formula, space group, method, result
orthorhombic MnPd5In2 intermetallic, Fmmm, r²SCAN, field gradient Vzz (Mn) 1.50 ×10²¹ V/m²; field gradient's asymmetry (Mn) 0.65; quadrupole coupling size (Mn) 12.0 MHz; highest NQR line (Mn) 3.36 MHz; field gradient Vzz (In) 3.73 ×10²¹ V/m²; field gradient's asymmetry (In) 0.11
orthorhombic nickel palladium antimonide (NiPd2Sb2), Ibam, r²SCAN, field gradient Vzz (Ni) -3.12 ×10²¹ V/m²; field gradient's asymmetry (Ni) 0.66; quadrupole coupling size (Ni) 12.2 MHz; highest NQR line (Ni) 6.55 MHz; field gradient Vzz (Pd) 4.17 ×10²¹ V/m²; field gradient's asymmetry (Pd) 0.54
monoclinic C10H8Br2CuI2N2, C2/c, r2SCAN+rVV10, field gradient Vzz (N) -5.24 ×10²¹ V/m²; field gradient's asymmetry (N) 0.17; quadrupole coupling size (N) 2.59 MHz; highest NQR line (N) 2.05 MHz; field gradient Vzz (Cu) -2.42 ×10²¹ V/m²; field gradient's asymmetry (Cu) 0.38
hexagonal CaCu intermetallic, P63/mmc, r2SCAN+rVV10, field gradient Vzz (Ca) -0.16 ×10²¹ V/m²; field gradient's asymmetry (Ca) 0.00; quadrupole coupling size (Ca) 0.155 MHz; highest NQR line (Ca) 0.033 MHz